{"formula": "bare, unpassivated amorphous InGaZnO4", "case": "surface O atom (bonded to 2 Ga and Zn; 3.1 Å below the surface's top heavy atom)", "xc": "r²SCAN+rVV10", "remark": "one small patch, and a learned potential made the glass", "shortest O-Ga bond distance [Å]": 1.86, "d_max(O–Ga) [Å]": 1.95, "O-Zn bond distance [Å]": 1.89}
{"formula": "bare (010) β-Ga2O3", "case": "surface O atom (bonded to 4 Ga; 1.7 Å below the surface's top heavy atom; one of 4 alike)", "xc": "r²SCAN+rVV10", "remark": "the surface is metastable, as it has a lower form", "shortest O-Ga bond distance [Å]": 1.88, "d_max(O–Ga) [Å]": 2.17}